First-principles data

When the CCCCC* fragmentation step giving CCC* + C2* on an Ru(0001) slab is calculated with r2SCAN+rVV10//rev-vdW-DF2 (remark: the same calculation in rev-vdW-DF2 missed its lab check; the barrier may be too low, as DFT didn't follow the whole path), the transition-state energy relative to the adsorbed reactant is 1.20 eV.

We ran RPBE//rev-vdW-DF2 on the elementary step BH2Br* + * → BHBr* + H* on Mo(110) and found that its transition-state energy relative to the adsorbed reactant is 0.51 eV and its Ea,app (from the gas-phase reactant) is -1.64 eV.